Relaxed structures from a DFT study of MoO2Br2 adsorbed on Si-terminated Mo5Si3(110)

They can include metastable forms and reference structures, such as a clean host or a free molecule. Learned potentials proposed many of the starting structures, and made any amorphous part.

A slab (Br2Mo31O2Si24), relaxed in rev-vdW-DF2 with the first 21 atoms held:
59
Lattice="10.0396 0 0 -0.743 10.012 0 0 0 22.5" pbc="T T F"
Si 9.141 0.834 6
Si 7.344 2.503 6
Si 5.547 4.172 6
Si 3.75 5.84 6
Si 1.953 7.509 6
Si 0.156 9.178 6
Mo 6.842 0.161 7.01
Mo 1.4 1.508 7.01
Mo 3.248 3.498 7.01
Mo 7.846 4.845 7.01
Mo -0.346 6.835 7.01
Mo 4.251 8.183 7.01
Si 4.121 0.834 7.129
Si 0.527 4.172 7.129
Si 6.973 7.509 7.129
Mo 8.93 2.409 8.058
Mo 5.758 2.597 8.058
Mo 5.335 5.746 8.058
Mo 2.164 5.935 8.058
Mo 1.741 9.083 8.058
Mo 8.61 9.272 8.058
Mo 5.011 0.007 9.433
Si 0.784 0.845 9.364
Si 7.468 0.828 9.372
Mo 3.25 1.664 9.404
Mo 1.419 3.364 9.404
Si 3.895 4.195 9.388
Si 7.188 4.19 9.408
Mo -0.364 4.997 9.433
Mo 7.856 6.676 9.428
Si 0.274 7.509 9.372
Si 3.647 7.479 9.408
Mo 6.077 8.328 9.428
Mo 8.936 2.435 10.704
Mo 1.767 9.092 10.704
Mo 8.625 9.288 10.738
Mo 5.796 2.546 10.767
Mo 2.11 5.969 10.767
Mo 5.312 5.721 10.876
Mo 1.4 1.508 11.711
Mo 3.205 3.451 11.705
Si 7.011 7.551 11.697
Mo 6.845 0.173 11.786
Si 4.071 0.88 11.791
Si 0.577 4.125 11.791
Mo 7.974 4.825 11.8
Mo -0.334 6.839 11.786
Mo 4.222 8.309 11.801
Si 9.18 0.858 12.759
Si 7.456 2.497 12.788
Si 5.392 3.928 12.849
Si 3.519 5.668 12.849
Si 1.938 7.62 12.788
Si 0.176 9.218 12.759
Mo 5.925 6.38 13.621
Br 8.53 6.034 14.112
Br 5.387 8.953 14.112
O 5.929 4.501 14.308
O 4.05 6.247 14.308

A slab (Br2Mo31O2Si24), relaxed in rev-vdW-DF2 with the first 21 atoms held:
59
Lattice="10.0396 0 0 -0.743 10.012 0 0 0 22.5" pbc="T T F"
Si 9.141 0.834 6
Si 7.344 2.503 6
Si 5.547 4.172 6
Si 3.75 5.84 6
Si 1.953 7.509 6
Si 0.156 9.178 6
Mo 6.842 0.161 7.01
Mo 1.4 1.508 7.01
Mo 3.248 3.498 7.01
Mo 7.846 4.845 7.01
Mo -0.346 6.835 7.01
Mo 4.251 8.183 7.01
Si 4.121 0.834 7.129
Si 0.527 4.172 7.129
Si 6.973 7.509 7.129
Mo 8.93 2.409 8.058
Mo 5.758 2.597 8.058
Mo 5.335 5.746 8.058
Mo 2.164 5.935 8.058
Mo 1.741 9.083 8.058
Mo 8.61 9.272 8.058
Mo 5.005 0.014 9.441
Si 0.753 0.812 9.399
Si 7.48 0.819 9.406
Mo 3.231 1.638 9.421
Mo 1.404 3.333 9.411
Si 3.857 4.158 9.359
Si 7.21 4.177 9.365
Mo -0.355 4.997 9.42
Mo 7.881 6.681 9.407
Si 0.274 7.538 9.41
Si 3.627 7.523 9.401
Mo 6.087 8.346 9.423
Mo 5.731 2.574 10.718
Mo 5.304 5.713 10.715
Mo 2.124 5.934 10.711
Mo 8.884 2.468 10.756
Mo 1.816 9.07 10.791
Mo 8.63 9.263 10.84
Si 6.931 7.43 11.642
Mo 1.432 1.514 11.736
Mo 3.229 3.459 11.707
Mo 7.842 4.865 11.745
Mo 6.854 0.221 11.792
Si 0.583 4.116 11.769
Mo -0.327 6.723 11.826
Mo 4.314 8.191 11.844
Si 4.141 0.829 11.85
Si 3.707 5.781 12.731
Si 9.258 1.027 12.782
Si 7.26 2.611 12.788
Si 5.498 4.173 12.757
Si 1.982 7.434 12.805
Si 0.277 9.228 12.854
Mo 7.885 8.397 13.64
O 8.122 0.29 13.822
Br 8.712 5.912 14.123
Br 5.44 8.016 14.428
O -0.39 8.934 14.357
